First-principles data

Q: What does r2SCAN+D3(BJ) give for Na4Mg2Zn2SbAs3 (Fmm2) (remark: doubtful: it includes the strain energy of another functional's geometry)?
A: The energy of mixing from Na2MgZnAs2 and Na2MgZnSb2 in the P-4m2 structure is 10.77 meV/atom.